DFT results

We ran rev-vdW-DF2 on ScTeS2 in P21/m and found that its energy of mixing from ScTe3 and ScS3 in the Cmcm structure is -72.86 meV/atom.

We ran rev-vdW-DF2 on ordered ScTe2.5S0.5 in Cm (remark: doubtful: the cell and its end members may not have kept one structure) and found that its energy of mixing from ScTe3 and ScS3 in the Cmcm structure is 32.21 meV/atom.